| Formula | Space group | System | Theory | Result |
|---|---|---|---|---|
| MgZnO2 | Cm | +0.5% biaxial strain in the (010) plane | GGA-PBEsol | lattice constant a 11.82 Å; lattice constant b 3.251 Å; lattice constant c 7.659 Å; density 4.241 g/cm³; mean distance to the nearest neighbour 1.972 Å; shortest distance from Zn to its first shell of neighbours 1.970 Å |
| LiTiPt2 | Fm-3m | - | GGA-PBE | lattice constant a 6.158 Å; density 12.66 g/cm³; mean distance to the nearest neighbour 2.666 Å |
| LiCuIn2Se4 | I-4 | biaxially strained by -1% in the (001) plane | GGA-PBEsol | lattice constant a 5.772 Å; lattice constant c 11.86 Å; density 5.176 g/cm³; mean distance to the nearest neighbour 2.461 Å; shortest distance from In to its first shell of neighbours 2.599 Å; longest distance from In to its first shell of neighbours 2.601 Å |
| SrCuVF7 | C2 | - | PBE+U | lattice constant a 10.53 Å; lattice constant b 9.572 Å; lattice constant c 5.837 Å; β of the conventional cell 115.5 ° |
| ordered Mg0.25Zn0.75O | P3m1 | - | r²SCAN | lattice constant a 3.251 Å; lattice constant c 10.37 Å; density 4.978 g/cm³; mean distance to the nearest neighbour 1.973 Å; shortest distance from Zn to its first shell of neighbours 1.974 Å; longest distance from Zn to its first shell of neighbours 1.988 Å |
| V2Se8I | I422 | +1.5% strain applied along the [110] axis | GGA-PBE | lattice constant a 9.816 Å; lattice constant c 12.53 Å; density 4.734 g/cm³; mean distance to the nearest neighbour 2.484 Å; shortest distance from Se to its first shell of neighbours 2.360 Å; longest distance from Se to its first shell of neighbours 2.638 Å |
| Mn2Fe2CoNi3 | P4mm | +3% biaxial strain in the (001) plane | GGA-PBEsol | lattice constant a 2.506 Å; lattice constant c 13.75 Å; density 8.783 g/cm³; mean distance to the nearest neighbour 2.453 Å; shortest distance from Fe to its first shell of neighbours 2.478 Å; longest distance from Fe to its first shell of neighbours 2.506 Å |
| PtPd3Ni2Si3 | Amm2 | -2% strain applied along the [001] axis | GGA-PBEsol | lattice constant a 3.570 Å; lattice constant b 10.61 Å; lattice constant c 6.147 Å; density 10.22 g/cm³; mean distance to the nearest neighbour 2.351 Å; shortest distance from Pt to its first shell of neighbours 2.368 Å |